At the DFT (r2SCAN) level, hexagonal Ti<sub>4</sub>AgGaC<sub>2</sub> (P6<sub>3</sub>/mmc, #194) shows an E<sub>form</sub> of -0.69 eV per atom.

According to DD-RSH-CAM, cubic ordered Cd<sub>0.25</sub>Zn<sub>0.75</sub>Te (P-43m, #215) has a calculated electronic band gap from the dielectric-dependent range-separated hybrid DD-RSH-CAM of 2.50 eV.

According to r2SCANh, Na2Ni7O14 (P-1) has a net magnetic moment μ of 0.00 μ_B/atom.

According to hybrid DFT (HSE06), orthorhombic TbTiTaO<sub>6</sub> (Pna2<sub>1</sub>, #33) (remark: 4f levels left out) has a calculated smallest valence-to-conduction band separation at the same k-point of 4.89 eV and a calculated band gap with SOC of 4.87 eV.

According to DFT (r2SCAN), the (0001) hexagonal HfTaGaC surface (P6<sub>3</sub>mc, #186) (slab: large) has an E<sub>ads</sub>(O) from r2SCAN of -3.757 eV.

According to DFT (r2SCAN), the (221) tetragonal TaRu<sub>2</sub>Pt surface (P4/mmm, #123) has a work function of 4.58 eV.

According to r2SCAN+U+rVV10, CoTeO3 (Pnma) has a largest local moment of 2.61 μB, a μ<sub>0M</sub> of 0.00 T and an energy change from FM to the most stable non-FM ordering of -13 meV per magnetic atom.

At the a fit to the RPA's screening (on r2SCAN's bands) level, tetragonal ordered CdSe<sub>0.5</sub>S<sub>0.5</sub> (I-42d, #122) shows a range-separation parameter of the model dielectric function of 1.19 Å⁻¹.

At the r2SCAN+rVV10 level, tetragonal ordered Mg<sub>0.2</sub>Hg<sub>0.8</sub>Se (I-4m2, #119) shows a D<sub>calc</sub> of 7.15 g/cc, a decomposition energy ΔE<sub>d</sub> (compound minus competing phases) of 31 meV/atom and a cohesive energy of the solid of 2.30 eV per atom.

At the DFT (r2SCAN) level, tetragonal CaTi<sub>2</sub>SnO<sub>6</sub> (I4mm, #107) shows a D<sub>calc</sub> of 4.56 g/cc and a cohesive energy of the solid of 6.10 eV per atom.

At the DFT (r2SCAN) level, the (101) orthorhombic Ba<sub>3</sub>ZnO<sub>4</sub> surface (Pnma, #62) shows an E<sub>surf</sub> of 0.63 J/m^2.

At the DFT (r2SCAN) level, the neutral V<sub>Sr</sub> defect in monoclinic Sr<sub>2</sub>Rh<sub>2</sub>Si (C2/c, #15) (Sr-rich growth conditions) shows a ΔE<sub>f</sub> of 2.14 eV.